Computed values

Formula  Space group  Case  Functional  Quadrupole coupling eQVzz/h of ¹⁷O [MHz]  Net spin on the atom (in its Voronoi cell) [electrons]
monoclinic ZrO2  P21/c  Ta on Zr's site next to Y on Zr's site, charge -1, spin 1/2, about C1 symmetry, nucleus: O with 3 Zr at 2.12 to 2.30 Å and 1 Ta at 2.19 Å, 2.19 Å from the atom with the most spin  r2SCAN on HSE06 geometries  -1.23  0.036